| crystal | system | functional | S-H distance (reacting bond in the second reactant) [Å] | S-H Mayer bond order (reacting bond in the second reactant) | Hirshfeld charge on the S in the second reactant [e] |
|---|---|---|---|---|---|
| gas-phase oxidative addition Ru(cymene) + H2S → RuH(cymene)(SH) | cymene: p-cymene | ωB97X-D3(BJ) | 1.34 | 0.99 | -0.13 |